DFT results

At the PBE0 level, SnGeSi4O12 in C222, No. 21 (remark: doubtful: it includes the strain energy of another functional's geometry) shows a formation energy referenced to the C222 phases of GeSi2O6 and SnSi2O6 of 4.504 meV/atom.